1. a 4-layer stack of BN in Ab Bc Cb Ba stacking, sites lettered from the bottom, anions in capitals: r2SCAN+rVV10 (remark: not checked against measurements) wavefunction weight on layer 1 from the bottom at the conduction band edge Ec 10 %, wavefunction weight on layer 2 from the bottom at the conduction band edge Ec 35 %, wavefunction weight on layer 3 from the bottom at the conduction band edge Ec 40 %, wavefunction weight on layer 4 from the bottom at the conduction band edge Ec 16 %